Computed values

crystal	symmetry	case	functional	remark	formation enthalpy [eV]
cubic tungstia	-	neutral H interstitial, 32-atom cell, W-rich	DFT (PBEsol)	doubtful	2.35
ordered Sn0.125Si0.375Ge0.5	P1	neutral Si-on-Ge antisite (site 6 of 8), 32-atom cell, from the pure elements	PET-OMAD-S (machine-learned potential)	-	0.04
Mg2CdHgTe4	Pm	neutral Mg vacancy (site 2 of 2), 32-atom cell, from the pure elements	DFT-LDA	doubtful: it includes the strain energy of another functional's geometry	4.18
rhombohedral molybdenum diboride	-	neutral O interstitial, 24-atom cell, B-rich	DFT (PBE)	doubtful: it includes the strain energy of another functional's geometry	2.32
MnPtSb	F-43m	neutral Pt vacancy, 24-atom cell, from the pure elements	WC	doubtful: it includes the strain energy of another functional's geometry	1.92
Ta2Nb4AsP5	Cm	neutral As self-interstitial, 36-atom cell, from the pure elements	r2SCAN meta-GGA	doubtful	4.80
ordered WS1.25Se0.75	P3m1	neutral W self-interstitial, 36-atom cell, from the pure elements	DFT (PBE)	doubtful: it includes the strain energy of another functional's geometry	3.89
Mg2Zn4S3Te3	P3m1	neutral Mg vacancy (site 2 of 2), 36-atom cell, from the pure elements	PET-OMat-S (machine-learned potential)	-	3.98
TaWMoSi6	Fmm2	neutral vacancy on the Si sublattice (next to 3 Mo, 5 Si, 1 Ta and 1 W), 27-atom cell, from the pure elements	rSCAN	doubtful: it includes the strain energy of another functional's geometry	2.73
ordered Si0.5Ge2.5N4	Pm	neutral vacancy on the N sublattice (site 3 of 8), 28-atom cell, from the pure elements	DFT-LDA	doubtful: it includes the strain energy of another functional's geometry	3.40
rhombohedral germanium(II) selenide	-	neutral vacancy on the Ge sublattice, 32-atom cell, Ge-rich	DFT-LDA	doubtful: it includes the strain energy of another functional's geometry	0.91
O1-NiO2	P-3m1	neutral F interstitial, 27-atom cell, Ni-rich	r2SCAN+rVV10	-	2.20